Calculated properties

AgNiSn₂ in P3̄m1, #164 by DFT-PBEsol -> average DOS within approximately ±0.2 eV of the Fermi level 0.411 states/eV per atom, mean magnitude of the group velocity on the Fermi surface 7.979 10⁵ m/s, G_VRH 37.74 GPa, E_Hill 100.2 GPa, elastic stiffness c11 138.3 GPa, elastic stiffness c12 80.01 GPa
Heusler HfNi₂Al in Fm3̄m, #225, keeping the HfNi₂Ga lattice by r2SCAN+rVV10 -> average DOS within approximately ±0.2 eV of the Fermi level 0.673 states/eV per atom, mean magnitude of the group velocity on the Fermi surface 4.084 10⁵ m/s, maximum local spin moment 0.000 μB
AlB2-type yttrium diboride by DFT-PBEsol -> average DOS within approximately ±0.2 eV of the Fermi level 0.330 states/eV per atom, mean magnitude of the group velocity on the Fermi surface 6.013 10⁵ m/s, G_VRH 161.6 GPa, E_Hill 369.8 GPa, elastic stiffness c11 384.4 GPa, elastic stiffness c12 46.71 GPa
ditantalum silicide (Ta₂Si) in I4/mcm, #140, under biaxial strain of +3% in the (110) plane by DFT-PBE -> average DOS within approximately ±0.2 eV of the Fermi level 0.587 states/eV per atom, strain energy 33.81 meV/atom, average in-plane normal stress (+ tensile, − compressive) 10.65 GPa